r2SCAN+D3(BJ) run on 3R-niobium disulphide (R3m, no. 160) finished: lowest optical phonon frequency at Γ (imaginary shown as negative) = 219.6 1/cm
MACE-MPA-0 (machine-learned potential) run on Ni3Si (Pm-3m), +6.75% shear strain between [110] and [001] finished: lowest optical phonon frequency at Γ (imaginary shown as negative) = 150.1 1/cm